Simulation summary

With r²SCAN+rVV10, we obtain for AuPdCs$_{2}$ (space group P$\bar{3}$m1) a photon-energy span of the optically clear window above the lowest-lying plasmon mode of 0.00 eV, a width of the energy window where the principal components of Re ε differ in sign of 0.89 eV, a metric chroma (C*) of 10, a CIELAB L* of 62, an a* (+ red, − green) of 7 and a colour coordinate b* of 7.